{"compound": "N_i near the a-HfO2/a-InGaZn4O7 interface", "system": "0.6 Å into the amorphous HfO2 from interface 2, bonded to 3 O at charge +5, bonded to 1 Hf + 1 In + 1 O + 1 Zn at charge -1", "method": "TASK", "remark": "one site in one model; includes a wider rearrangement of the stack; not converged with the cell's size; its depth differs with its charge; the same calculation in HSE06 missed its lab check", "transition level above valence band of amorphous InGaZn4O7 (+5/+4) [eV]": 0.63, "transition level above valence band of amorphous InGaZn4O7 (+4/+3) [eV]": 0.59, "transition level above valence band of amorphous InGaZn4O7 (+3/+2) [eV]": 0.90}